r2SCAN meta-GGA predicts that CdGa$_9$ [Amm2, #38] (pressure: 2.5 GPa) has a unit cell dimension a of 4.664 angstrom, a b-axis length of 2.913 angstrom, a lattice constant c of 26.23 angstrom, a density of 6.895 g/cc, a ⟨d$_{NN}$⟩ of 2.877 angstrom and an average distance from the Ga site to its 12 nearest neighbors of 2.926 angstrom.
DFT (PBE) predicts that CdHgO$_2$ [P4/mmm, #123] has a density of states within about 0.2 eV of the Fermi energy of 0.170 states/eV per atom and an average Fermi velocity of 3.449 10⁵ m/s.